Calculated properties

crystal, symmetry, theory, G [GPa], Young's modulus [GPa], Poisson ratio, ρ [g/cm^3], B [GPa], A^U
Ba2Y2CuPtO8, Pnma, DFT-r2SCAN, 66.3, 170, 0.28, 7.19, 131, 0.14